First-principles data

Formula, Symmetry, Case, Theory, Calculated band gap [eV]
monoclinic WTiO5, "Pm, no. 6", "ε_[001] = -3.6%, uniaxial", GGA-PBEsol, 1.30
trigonal Cd5MgSe3Te3, "P3m1, no. 156", -, GGA-PBEsol, 0.30